Computed values

Compound  Symmetry  System  Theory  Remark  Electron band mass [mₑ]
AlIn2O6Sc  C2/m, no. 12  -  DFT-r2SCAN  -  0.33
Zn2Al2SiGeO8F2  C2  -  DFT-r2SCAN  -  0.39
C6HfSi2Zr3  P3m1, no. 156  -  DFT-r2SCAN  doubtful  0.63
BrTe  P-1, no. 2  -  r2SCAN+SOC  -  0.34
lithium niobite  P63/mmc, no. 194  uniaxial [11-20] strain of -1.2%  DFT-r2SCAN  -  1.44
Al4GaInSe6  Cm, no. 8  +1.12% [010]/[001] shear strain  r2SCAN+D3(BJ)  doubtful  0.33
Sr2LuIn3O8  R-3m  -  r2SCAN+rVV10  -  0.32
Rb2SiH6  Fm-3m  -2% biaxial strain in the (111) plane  DFT-PBEsol  -  0.43
C8H6O4S2W  P-1, no. 2  -  rVV10  -  3.15
K2SrPbI6  Fm-3m  on the lattice of K2CaPbI6  DFT-HSE06  doubtful  0.32
Na2InBiI6  R3  +0.5% biaxial strain in the (0001) plane  DFT (LDA)  doubtful  0.61
ordered OsAl1.5Ga0.5  C2, no. 5  -  DFT-PBEsol  -  0.54